Simulation summary

compound & space group & case & functional & result \\
\hline
Mo$_3$Zr$_2$N$_5$ & R$\bar{3}$m, rhombohedral & lattice parameters set to Ti$_3$Zr$_2$N$_5$ values & DFT (LDA) & mean distance to the nearest neighbour 2.142 Å; mean distance from the Mo site to its 6 nearest neighbours 2.146 Å \\
NbSiC$_2$ & P3m1, trigonal & +1.5% strain applied along the [1$\bar{1}$00] axis & DFT (PBEsol) & volume 12.2 Å³ per atom \\